Formula, Space group, Case, Method, Remark, Effective activation energy of Re interstitial diffusion along the c axis at 300 °C (formation + migration) [eV]
intermetallic Al₆Re, #63, 0.2 at.% excess Re, PBEsol + dilute-defect thermodynamics, the same calculation in r2SCAN missed its lab check on diffusion in compounds; a lower path may exist, 2.80